Formula & Symmetry & System & Method & Remark & Eb of interstitial O to the vacancy (no ZPE, Eb > 0 for attraction) [eV] & Zero-point-corrected vacancy binding energy E_bind of interstitial O (ZPE from r2SCAN, positive when binding is favorable) [eV] \\
\hline
Ti2CN & No. 141 & oxygen trapped by the carbon vacancy, 6 Ti adjacent to O, one N atom relocated from its regular position to one of the C sites & PBEsol on rescaled r²SCAN geometries & not checked against measurements; the lowest interstitial has a host atom off its site, which may take a high barrier to reach; in the undisturbed crystal it would dissolve less, bind to vacancies much more strongly and perhaps move faster; the lone vacancy reconstructs, with one N atom moved from its own site to a site of C & 4.98 & 4.98 \\